Simulation summary

## Pd₂AuBi, thin film exposing the (110) face, approximately 9 Å thick
DFT-HSE06 results
remark: doubtful
density of states within about 0.2 eV of the Fermi energy: 0.354 states/eV per atom

## WNi₃Zn₂(101) surface (P4/mmm), 5.1-Å-thick slab
DFT-r2SCAN results
density of states within about 0.2 eV of the Fermi energy: 0.732 states/eV per atom